Computed values

Compound	Symmetry	Case	Theory	Remark	Result
Al2 Ru3 Ta1	P4/mmm	Hf at the Ta position, 1/4 substitution	optB88-vdW	doubtful: it includes the strain energy of another functional's geometry	substitution energy E_sub -0.41 eV
Mo3 O8 Pb1	Immm	-	PBEsol+DMFT	-	max. long-lived d moment (PM state) 0.839 μ_B; largest instantaneous d-shell magnetic moment 1.772 μ_B; mass enhancement m*/m 2.225